Simulation summary

α-cristobalite SiO2 (101) with 4.9 Q3 silanols/nm², after 4.9 HCl/nm² was added, one impact of a neutral 50 eV Ar atom, perpendicular incidence, aimed 0.1 Å off the highest Si atom, path 1.42 Å from Cl (2.3 Å above the top) and 0.07 Å from H (0.8 Å above the top), substrate at 0 K by r2SCAN molecular dynamics (remark: not checked against measurements; one trajectory, not a mean) => kinetic energy of the HCl (loose before the impact) ejected from the front (the lower of its 2 distinct values) 2.10 eV, kinetic energy of the HCl (loose before the impact) ejected from the front (the higher of its 2 distinct values) 2.81 eV, exit angle of the HCl (loose before the impact) ejected from the front (from the normal, the lower of its 2 distinct values) 21 degrees, exit angle of the HCl (loose before the impact) ejected from the front (from the normal, the higher of its 2 distinct values) 40 degrees, rotational and vibrational kinetic energy of the HCl (loose before the impact) ejected from the front (as it comes clear, the lower of its 2 distinct values) 0.00 eV, rotational and vibrational kinetic energy of the HCl (loose before the impact) ejected from the front (as it comes clear, the higher of its 2 distinct values) 0.78 eV